Calculated properties

Formula, Space group, System, Theory, Remark, Result
non-crystalline In–Ga–Zn oxide with [In]:[Ga]:[Zn] = 1:1:2, -, "Zn atom (bonded to 4 O; 2.41 Å from the defect) at an O vacancy (charge 0; the missing O was bonded to 2 Ga and 1 Zn; nearest metals Ga at 1.6 Å, Ga at 1.6 Å, Zn at 2.4 Å, Zn at 3.2 Å and Zn at 3.6 Å)", LAK on r²SCAN geometries, such values missed their lab check; a learned potential made the glass, C_Q(⁶⁷Zn) 36.0 MHz
low quartz (SiO2), -, "C–F complex (C_Si–F_O), lowest-energy structure taken separately for each charge", r2SCAN, depends on the cell's size; not checked against measurements, "minimum eigenvalue of the elastic dipole tensor P(q = -1), electron chemical potential at the VBM (positive for a defect that expands the host) -16.4 eV; middle principal elastic dipole moment at charge -1, Fermi level at VBM (sign convention: positive expands the crystal) -5.9 eV; largest eigenvalue of the defect force-dipole tensor at charge -1, with the Fermi level at the valence band edge (positive when the defect expands the lattice) 1.6 eV"
gas-phase DEA reaction RhF(OH) + e⁻ → Rh(OH) + F⁻, -, -, CCSD(T)//ωB97X-D3(BJ), not checked against measurements, reaction threshold energy from thermochemistry at 0 K 1.09 eV
the reaction CH3CHCHC* → CH2CHCHC* + H* on Al/Ni-terminated NiAl(110), -, -, harmonic transition-state theory on rev-vdW-DF2, this method missed its lab check on barriers, base-10 logarithm of the forward reaction rate constant in s⁻¹ at 200 °C 5.1; base-10 logarithm of the forward reaction rate constant in s⁻¹ at 300 °C 6.5; base-10 logarithm of the forward reaction rate constant in s⁻¹ at 400 °C 7.5; base-10 logarithm of the per-site reverse rate constant in s⁻¹ at 300 °C and unit coverages 7.9
gaseous Fe(CO)4, -, name: tetracarbonyliron, ωB97M-V//ωB97X-D3(BJ), "not checked against measurements; unsure, as CCSD(T) disagrees; a ground state's spin is unsure", adiabatic electron affinity (EA_a) 1.92 eV
4H-SiC/SiO2 heterostructure formed on the polar faces, -, C atom (bonded to 1 H at 1.08 Å and 3 Si at 1.86 to 1.87 Å; bonded to the added H; 3.9 Å into the 4H-SiC from the interface at the Si face (0001) of 4H-SiC) at a Si vacancy with added 4 H (charge 0; 3.2 Å into the 4H-SiC from the interface at the Si face (0001) of 4H-SiC) in a stack, PBEsol ΔSCF on HSE06 geometries, atoms' shifts narrowly missed their lab check; one small model of the interface, "C 1s CLS vs. the mean BE inside defect-free 4H-SiC -0.03 eV; initial-state term of the C 1s XPS chemical shift, measured from the mean peak position within the 4H-SiC of the defect-free model -0.30 eV; final-state term of ΔBE(C 1s) vs. avg. BE inside defect-free 4H-SiC 0.27 eV"
"the aqueous conversion of [NiF2(H2O)4]⁺ (octahedral, doublet) to [NiF2(H2O)4]⁺ (octahedral, quartet)", -, -, r²SCAN-D4/SMD//B3LYP-D4 with no outer waters, not checked against measurements, standard ΔG at 25 °C 38.0 kJ/mol
Si2H6 adsorbed on the (010) surface of ScSi with mixed Sc/Si termination (lattice parameters c < a < b), -, -, detailed balance with unit sticking on RPBE//rev-vdW-DF2, the same calculation in rev-vdW-DF2 missed its lab check on binding energies, "desorption rate constant at 200 °C, log10(k/s⁻¹) 7.0; desorption rate constant at 300 °C, log10(k/s⁻¹) 8.8; desorption rate constant at 400 °C, log10(k/s⁻¹) 10.1"
Cu(hfac)(vtms) adsorbed on Cu(111), -, "hfac: hexafluoroacetylacetonate, vtms: vinyltrimethylsilane, SiC5H12", rev-vdW-DF2, this method missed its lab check on binding energies, "G_ads (harmonic), 10 Pa, 200 °C 0.14 eV; G_ads (harmonic), 10 Pa, 300 °C 0.42 eV; G_ads (harmonic), 10 Pa, 400 °C 0.69 eV"
Pt3Ge, I4/mcm, r2SCAN lattice parameters and atomic positions, LAK, the lattice has imaginary phonons at 295 K in one or more functionals, "ballistic-limit conductance per cross-sectional area, current crossing the (001) plane 0.122 ×10¹⁵ S/m²; ballistic-limit conductance per cross-sectional area, current crossing the (100) plane 0.130 ×10¹⁵ S/m²; ballistic-limit conductance per cross-sectional area, current crossing the (110) plane 0.122 ×10¹⁵ S/m²; ballistic-limit conductance per cross-sectional area, current crossing the (101) plane 0.129 ×10¹⁵ S/m²; ballistic-limit conductance per cross-sectional area, current crossing the (111) plane 0.127 ×10¹⁵ S/m²"
*CF2O → *CF2 + *O over Mo(110), -, -, r²SCAN+rVV10//rev-vdW-DF2, the same calculation in rev-vdW-DF2 missed its lab check, barrier height from the adsorbed reactant to the transition state 0.15 eV; ETS relative to the gas-phase reactant -1.52 eV
"one Ag atom on free-standing monolayer 1H-MoS2 with a 21.8° tilt boundary of pentagons and heptagons, with S-S bonds", -, where it lands, r²SCAN+rVV10, the spin state depends on the k-mesh, Ag magnetic moment (Hirshfeld) 0.00 μ_B; total magnetic moment 3 μ_B